## CoHfSi (No. 129), (100) surface plane, slab thickness = 5.5 Å
HISS results
density of states within about 0.2 eV of the Fermi level: 0.522 states/eV per atom

## CoPt2 (I4/mmm), (110) surface, 3.8 Å film
LDA+SOC results
density of states within about 0.2 eV of the Fermi level: 1.688 states/eV per atom
largest spin moment on one atom: 1.929 μB
largest orbital moment on one atom, in size: 0.107 μB

## CuMg4Pt (No. 97)
v2-sregTM results
density of states within about 0.2 eV of the Fermi level: 0.439 states/eV per atom

## IrRh2Zn (No. 139), (100) surface plane, slab thickness = 5.7 Å
LDA results
density of states within about 0.2 eV of the Fermi level: 1.504 states/eV per atom